Simulation summary

## bilayer of GaSe-type Ga2SeTe (Te-Ga-Ga-Se from the bottom) on GaSe-type Ga2SeTe (Se-Ga-Ga-Te from the bottom) midway between AbbA BccB and AbbA CaaC stacking, bottom-up stacking notation, uppercase anions
optB86b-vdW results
remark: not checked against measurements; sensitive to the choice of valence shells
stacking energy relative to AbbA BccB: 17.86 meV per unit cell
vertical distance between the nearest atomic planes of adjacent layers: 3.597 Å

## fluorinated (-111) surface of monoclinic ZrO2 with 18.0 F atoms per nm², ligand transfer F* + BBr3 → Br* + BFBr2, which hands Br to a top Zr atom (originally bonded to 5 F and 3 O), in-plane supercell area: 1.33 nm2
ωB97M-V//r2SCAN+rVV10 results
remark: not checked against measurements; the starting site has a lower form; the surface is metastable, as it has a lower form
reactant adsorption energy before reaction (negative means binding): -0.53 eV
reaction energy ΔE = E(separated products) − E(separated reactants): -0.28 eV
reaction energy from the separated reactants to the adsorbed products, before desorption: -0.26 eV

## Rh(cyclo[CCH2CH2CHCHCH2CH2CH])(ads) on rhodium (100)
r2SCAN+rVV10//rev-vdW-DF2 results
remark: the same calculation in rev-vdW-DF2 missed its lab check
formation energy referenced to solid Rh and gas-phase CH4 and H2: 7.24 eV

## beta-Ga2O3 in C2/m, Al on Ga's site next to Fe on Ga's site, charge +1, spin 2, on the Ga site with 6 O at a mean 2.00 Å and the Ga site with 6 O at a mean 2.00 Å, about C1 symmetry, nucleus: Fe with 6 O at 1.86 to 2.18 Å, part of the defect and with the most spin
HSE06 hybrid DFT results
remark: the ground state is unsure
spin density integrated over the atom's Voronoi cell: 3.645 electrons
s-orbital spin population in the atom's PAW sphere: 0.018 electrons
Np↑ − Np↓ in the atom's PAW sphere: 0.028 electrons
atomic d spin population ρd (PAW sphere): 3.573 electrons